First-principles data

- Ca4ZnCu5Al2 in Amm2: PET-MAD-S 1.6 (machine-learned potential) mean atomic volume 18 Å3/atom